Computed values

At the DD-PBE0 on HSE06 geometries level, La on Zr's site next to Ta on Zr's site in monoclinic ZrO2 (space group P21/c) (charge +1, spin 1/2, about C1 symmetry, nucleus: O with 3 Zr at 2.06 to 2.16 Å, 2.79 Å from the atom with the most spin) (remark: a lower, rearranged state exists; the sign means little, as η is near 1) shows a quadrupole coupling eQVzz/h of ¹⁷O of -0.59 MHz.

According to ωB97M-V//ωB97X-D3(BJ), gaseous Ni(C2H5)Cl2I (remark: spin-contaminated; a ground state's spin is unsure; a species has a lower, rearranged form) has a ground-state spin multiplicity of 3.

At the RPBE//rev-vdW-DF2 level, the reaction 7 Al(CH3CH(CH2)CH3)3(g) + ZrF4(g) → ZrAl3(s) + 4 Al(CH3CH(CH2)CH3)2F(g) + 13/2 CH3CH(CH3)CH3(g) + 13/2 CH3C(CH2)CH3(g) (remark: this method missed its lab check, putting depositions too far uphill) shows an electronic reaction energy of -3.56 eV, a reaction free energy with each gas at 1 bar (200 °C) of -10.50 eV, a reaction free energy with each gas at 1 bar (300 °C) of -11.88 eV and a reaction free energy with each gas at 1 bar (400 °C) of -13.24 eV.

According to HSE06, a substitutional selenium atom adjacent to the fluorine interstitial in diamond cubic silicon (charge 0, spin 1/2, about Cs symmetry, nucleus: Si with 1 F at 1.62 Å and 3 Si at 2.32 to 2.33 Å, 4.44 Å from the atom with the most spin) (remark: probably depends on the cell's size; sensitive to the k-mesh; the isotropic part lacks core polarization) has an isotropic ²⁹Si hyperfine coupling a of -16.2 MHz and an axial ²⁹Si hyperfine coupling b (A∥ = a + 2b) of -1.30 MHz.

According to HSE06, the hydrogen interstitial in zirconium silicate (ZrSiO₄) (space group I4₁/amd, no. 141) (charge 0, spin 1/2, about C1 symmetry, nucleus: Si with 4 O at 1.60 to 1.69 Å, 3.87 Å from the atom with the most spin) (remark: this charge is never the stable one; the isotropic part lacks core polarization) has an isotropic ²⁹Si hyperfine coupling a of -6.74 MHz and an axial ²⁹Si hyperfine coupling b (A∥ = a + 2b) of -0.51 MHz.

According to r2SCAN, an O vacancy complexed with NH near the a-Al₂O₃/β-Ga₂O₃(-201) heterointerface (1.1 Å into the amorphous Al2O3 from interface 1) (remark: one site in one model; shallow levels aren't counted; the passivant doesn't stay bonded at the defect; a charge that is stable in HSE06 wasn't tried in r2SCAN; its depth differs with its charge) has a stable charge with the Fermi level at the VBM of β-Ga2O3 of 2 e and a stable charge with the Fermi level at the CBM of β-Ga2O3 of 0.00 e.

At the r²SCAN + SOC + Boltzmann transport level, CoPtO2 (space group R-3m) (remark: the same calculation in r2SCAN missed its lab check) shows a phonon-limited resistivity at 673 K (along a) of 5.38 μΩ cm, a phonon-limited resistivity at 673 K (along c) of 9510 μΩ cm and a phonon-limited resistivity at 673 K (averaged over directions) of 8.07 μΩ cm.

According to ωB97M-V/SMD//B3LYP-D4, the intermediate in the aqueous cleavage of the Si-N bond of Si(OSiH3)3-NHSiH3 (a cluster model of silicon oxynitride) by OH⁻ with N(CH3)4⁺ (3 further explicit waters, etchant at 1 mol/L, its parts already together, associative path; at this point: adduct) has a Si-N Wiberg bond order (bond to the leaving group) of 0.71, an intrinsic atomic orbital charge on the central Si of 1.80 e and an intrinsic atomic orbital charge on the leaving N of -1.16 e.

At the LDA level, t-phase Hf₀.₅Zr₀.₅O₂ (space group P42/nmc) with 3.12 cation% Ca and 6.25 cation% Ta (stress-free, one quasi-random Zr15Hf14Ta2CaO64 cell) (remark: the same calculation in r2SCAN+rVV10 missed its lab check; the tetragonal cell is distorted, and is tetragonal only on average) shows a mean static permittivity (at fixed strain) of 39.5, a lowest principal static permittivity (at fixed strain) of 24.4, a middle principal static permittivity (at fixed strain) of 43.7 and a highest principal static permittivity (at fixed strain) of 50.4.

At the rev-vdW-DF2 level, F on Mo₃Si(110), Si-terminated and precovered with 17.7 F adatoms/nm² (1.35 nm² cell) (remark: the surface itself rearranges; the layer rearranges into a higher form than its reference, and a lower one may exist) shows a net Bader charge on the adsorbate of -0.81 e, a work function change on adsorption of 0.13 eV and a highest harmonic wavenumber of the adsorbate of 511 cm-1.

According to r2SCAN, one impact of a neutral 50 eV Ar atom on β-Si₃N₄(0001) carrying 6.0 nm⁻² F and 6.0 nm⁻² NH (incident along the normal, on a line that passes 0.15 Å from H 0.7 Å above the top and 0.52 Å from N 0.2 Å below the top, slab at 0 K, at the moment of the greatest force on the projectile) (remark: not checked against measurements; one trajectory, not a mean) has a potential energy (relative to the slab at rest and the projectile far away) of 11.81 eV.

At the r²SCAN on r²SCAN+rVV10 geometries level, a C atom (bonded to 3 H and N; C-N 1.45 Å; one of 4 alike) of intact adsorbed Sn(NMe2)4 on clean C54 TiSi₂(001) surface (coverage 0.64 per nm²) (remark: the thin slab distorts; the surface is metastable, as it has a lower form; partly dissociated, with a bond stretched by over 18%; at best metastable, as a reacted form is lower; the hole is probably overscreened in this small cell; a charge-transfer final state, so the main line may lie higher) shows a Bader charge of C (with the core hole, counting its charge) of -0.72 e and an adsorbate's gain of Bader electrons with the core hole (which overstates the charge transfer) of 0.56.